Computed values

| compound | space group | system | method | remark | result |
|---|---|---|---|---|---|
| SiO$_2$/4H-SiC(1$\bar{1}$00) | - | O atom (bonded to 1 C at 1.44 Å and 1 Si at 1.62 Å with an angle of 122°; 2.6 Å from the defect's centre; 1.0 Å into the amorphous SiO2 from the interface) at a Si dangling bond (backed by three C) (charge 0; spin moment 1 μB; 0.4 Å into the 4H-SiC from the interface) in a stack | PBEsol ΔSCF on HSE06 geometries | atoms' shifts narrowly missed their lab check; one small model of the interface; the mean of any spin-split line | O 1s core-level shift with respect to the mean binding energy in the interior of a-SiO$_2$ without the defect -0.60 eV |
| InGaZnO4 | P2/m | Si on Ga's site next to a vacancy of In, with its cations ordered, on the In site with 6 O neighbours at a mean 2.19 Å, net spin 2 μB at charge 0 and 1 μB at charge -1 | r²SCAN + one-dimensional multiphonon theory with HSE06 coupling | one charge is never the lowest (negative U); the same atoms are lower as another defect; from an extrapolated curve; such values missed their lab check badly, and real capture can be far faster | electron capture cross section by direct multiphonon emission at 300 K for the defect in charge state 0 8e-22 cm² |
| bare α-Al2O3(0001) | - | C atom (bonded to 3 H and C) of intact adsorbed HNEtMe, coverage 0.73 per nm² | r²SCAN ΔSCF on r²SCAN+rVV10 geometries | - | E$_B$(C 1s) (adsorbate-free surface E$_{vac}$ = 0, calibrated to one experimental line) 290.34 eV |
| GaN (gallium(III) nitride) | - | As-for-N substitution paired with a Fe-for-Ga substitution, charge +2, spin 5/2, about Cs symmetry, nucleus: Ga with 4 N at 1.93 to 1.96 Å, 3.29 Å from the atom with the most spin, mean of 2 alike | r²SCAN on HSE06 geometries | a state with opposed spins is lower; not HSE06's ground state; not a gapped ground state in this method | nuclear quadrupole coupling constant (NQCC) of gallium-69 -7.91 MHz; integrated spin magnetization in the atom's Voronoi volume 0.011 electrons |
| bare monoclinic HfO$_2$($\bar{1}$11) | - | reaction ZrCp(NMe2)3 → Zr(C5H5)(NMe2)2* + NMe2* (dissociative adsorption), periodic surface cell, 1.31 nm² | r²SCAN+rVV10 | a more strongly bound state lies off this path | zero-point correction to E$_a$ from the adsorbed state -0.05 eV; ZPE contribution to the adsorption energy of the precursor state before reaction 0.07 eV |
| Al(CH$_3$)$_3$/Pt(111) | - | - | rev-vdW-DF2 | a bond is so stretched that an adsorbate may be little more than its pieces | adsorption zero-point energy difference, adsorbed minus free state 0.1 eV; net Bader charge of the adsorbate 1.28 e; work function change upon adsorption at one adsorbate per 1.29 nm² -0.84 eV; highest harmonic wavenumber of the adsorbate 3027 1/cm |
| gas-phase reaction Hf(CH3O)(MeCp)2(CH3) + HOSiH2OSiH2OH → Hf(OSiH2OSiH2OH)(CH3O)(MeCp)2 + CH4 | - | path: direct proton transfer from the second OH; second reactant: a molecular model of a pair of neighbouring silanols; surface modeled: silica | transition-state theory with Eckart tunneling on PBE0-D3(BJ)//ωB97X-D3(BJ) | not checked against measurements; overstated, as the saddle lies below the reactants | log10 of the high-pressure-limit rate constant (cm³ molecule⁻¹ s⁻¹) at 100 °C -18.9; log10 of the high-pressure-limit rate constant (cm³ molecule⁻¹ s⁻¹) at 200 °C -18.8; log10 of the high-pressure-limit rate constant (cm³ molecule⁻¹ s⁻¹) at 300 °C -18.7; log10 of the high-pressure-limit rate constant (cm³ molecule⁻¹ s⁻¹) at 400 °C -18.6 |
| Mo2N (fcc metal with ordered N in half of its octahedral holes)(001) / fcc Rh(111) junction | - | bottom layer named first, 5:15 surface-cell coincidence, residual strain ≤ 1.9%, close-packed rows at 4° to those of the preceding crystal | r²SCAN + Landauer transport | this method missed its lab check on sharp joins of pure metals; an idealized interface; may not be converged; it has moments that may be an artifact | areal resistance 1.79 fΩ m²; mode-averaged reflection probability of electrons injected from the bottom Mo$_2$N electrode 53.7 %; mean electron reflection probability for incidence from the upper Rh 83.0 %; Landauer G/A 0.3812 ×10¹⁵ S/m² |
| B dopant at the fcc-Cu Σ19[1$\bar{1}$0](331) STGB | - | A = 1.11 nm² per solute | PBEsol | only its sign in r2SCAN was checked against measurements | solute-induced change in the work of separation per solute atom in the Rice-Wang model, lowest-energy site on either fracture surface (negative = embrittling) 0.97 eV |
| the reaction N2* → 2 N* on Al-terminated Ni2Al3(10-11) | - | - | rev-vdW-DF2 | - | N–N distance at the transition state (breaking bond) 2.03 Å; transition-state imaginary-mode wavenumber with immobile slab atoms, sign dropped 409 1/cm; q$_{Bader}$(ads) at the TS -3.40 e; zero-point vibrational energy correction to the forward reaction barrier -0.05 eV |
| hexagonal Pd$_2$Si (dipalladium silicide) | P$\bar{6}$2m, no. 189 | V_Si–C complex, most stable of the nonequivalent Si vacancy sites, C neighboring 6 Pd | RPBE on rescaled r²SCAN geometries | not checked against measurements | ZPE-uncorrected E$_{bind}$(C_i–vacancy) with attraction taken as positive 0.37 eV; C–vacancy binding energy (relative to interstitial C, positive for attraction, with r2SCAN ZPE correction) 0.40 eV |
| amorphous phase of In-Ga-Zn-O with 4:1:1 cation stoichiometry | - | O atom (bonded to 4 In; 3.58 Å from the defect) at an O vacancy holding one H (charge -1; as H on metal; the missing O was bonded to 4 In; nearest metals In at 1.8 Å, In at 2.1 Å, In at 2.5 Å, In at 2.5 Å and Ga at 3.4 Å) | r2SCAN | such values missed their lab check; a learned potential made the glass; it may ionize in a larger cell; metals trap two of the electrons, and in HSE06 such forms are almost never as stable as charge +1 | ¹⁷O QCC (C_Q) 2.01 MHz; quadrupolar asymmetry 0.43 |
| Br-adsorbed ZrN(100) (θ = 7.2 Br/nm², initially adsorbate-free surface) | - | reaction Br(g) → Br(surface), 0.84 nm^2 surface supercell | r²SCAN+rVV10 | not checked against measurements | ΔE$_r$ averaged over coverage from 0 to this value -3.89 eV |
| amorphous In-Ga-Zn oxide (In:Ga:Zn = 1:4:1) | - | Ga atom (bonded to 5 O; 3.48 Å from the defect) at an O vacancy (charge 0; the missing O was bonded to 1 In, 2 Ga and 1 Zn; nearest metals Ga at 1.5 Å, Zn at 1.7 Å, Ga at 2.3 Å, In at 2.3 Å and Ga at 3.5 Å) | HSE06 on r²SCAN geometries | such values missed their lab check; a learned potential made the glass | C_Q(⁷¹Ga) 25.1 MHz |
| amorphous indium-zinc oxide (1:2 In:Zn) | - | O atom (bonded to 1 In and 3 Zn at 1.99 to 2.23 Å), undefected host, quenched structure no. 7 | r2SCAN | such values missed their lab check; a learned potential made the glass | ¹⁷O QCC (C_Q) 1.95 MHz; quadrupolar asymmetry 0.44 |
| cubic InP (indium(III) phosphide) | F$\bar{4}$3m, no. 216 | Be_In at the perfect screw dislocation, Burgers vector 1/2⟨110⟩, line along ⟨110⟩, core structure: glide set, reconstructed with a double period, one defect per 16.7 Å of line | r2SCAN | this method missed its lab check in Si | defect–dislocation binding energy at E$_F$ = E$_V$ + 0.25 eV, positive for attraction 1.06 eV; defect–dislocation binding energy at E$_F$ = E$_V$ + 0.93 eV, positive for attraction 0.24 eV |
| amorphous Ga-Zn oxide (Ga:Zn = 1:1) | - | Ga atom (with a share of the trapped electrons; neighbours O at 1.86, 1.87 and 1.89 Å; nearest metal Ga at 2.58 Å; 2.88 Å from the defect) at interstitial H (charge -1; as a hydroxyl; nearest metals Zn at 2.6 Å, Ga at 2.6 Å, Zn at 2.7 Å, Zn at 2.8 Å and Ga at 2.9 Å) | LAK ΔSCF on r²SCAN geometries | not checked against measurements; a learned potential made the glass; metals trap two of the electrons; without the cell's charged background, about 0.2 eV higher per unit of positive charge | E$_B$(Ga 2p) − ⟨E$_B$(Ga 2p, defect-free film)⟩ -0.49 eV |
| the aqueous oxidation of the Ge-H bond of Ge(SiH3)2(OH)-H (a cluster model of SiGe) by HO2⁻ | - | 3 further explicit waters, etchant at 1 mol/L, an alternative to the lowest path found, multistep oxidation | ωB97M-V/SMD//B3LYP-D4 | this method missed its lab check; rough, as a constrained structure stands in for a saddle; probably too high, as this functional overestimates saddles with a long O-O bond; ωB97M-V's barriers for Ge and SiGe are far above those from measured etch rates | free energy of activation ΔG$_{act}$ (25 °C, max. rise from reactants or any prior minimum) 115.9 kJ/mol |
| ZrF$_4$(s) | C2/c | etch reaction ZrF4(s) + 4 HNMe2(g) → Zr(NMe2)4(g) + 4 HF(g) | rev-vdW-DF2//r²SCAN+rVV10 | only r2SCAN+rVV10 has a lab check's verdict | net reaction energy per atom removed 6.59 eV |
| Be-doped AlP (F-43m, 7.6×10²⁰ cm⁻³, 3.12% of Al sites substituted) | - | host at its undoped r2SCAN lattice constants, with an ordered array of neutral impurities | r2SCAN | the same calculation in HSE06 missed its lab check | spin-orbit-induced change in the Drude effective mass of the dopant-free host with the same number of holes in rigid bands 5 % |
| hydroxylated anatase TiO$_2$(001) with 4.7 terminal OH/nm² | - | reaction O-H* + SiH2(NEt2)2 → O-SiH2(NEt2)* + HNEt2 (first ligand exchange), periodic surface cell, 1.28 nm² | HSE06-D3(BJ)//r²SCAN+rVV10 | r2SCAN+rVV10 missed its lab check on barriers; a barrierless path may exist; a higher saddle may lie on the way; the saddle covers only a later part of the step; the saddle covers only part of the step | E$_b$,rev referenced to the adsorbed products 0.66 eV |
| I stripping from SiI$_2$OC(CH$_3$)(CHC(CH$_3$)(O))* to SiIOC(CH$_3$)(CHC(CH$_3$)(O))* + I* on NiSi(010) with Ni/Si termination (axes b < a < c) | - | - | rev-vdW-DF2 | not checked against measurements | surface reaction energy ΔE, each adsorbate in its own cell -0.78 eV |
| reaction Rh(C2H4)2(acac)* → Rh(C2H4)2* + acac* on Rh(211) precovered with 5.6 Al per nm² | - | 1.78 nm² cell, acac: acetylacetonate | RPBE//rev-vdW-DF2 | it may split as it lands | reaction barrier measured from the adsorbed reactant 0.40 eV |
| interstitial H near the interface of pseudomorphic Si on Si0.75Ge0.25(001) | - | 2.7 Å into the Si0.75Ge0.25 from interface 1, bonded to 2 Si at charge +1, bonded to 1 Si at charge -1 | HSE06 | one site in one model; a metastable level; this method missed its lab check; includes rebonding | vertical charge transition level above the Si$_{0.75}$Ge$_{0.25}$ VBM (charge -1 → 0) 0.15 eV; lattice relaxation energy following the vertical -1 → 0 transition 0.28 eV; mass-weighted displacement ΔQ between charge states 0 and -1 5.3 amu^½ Å |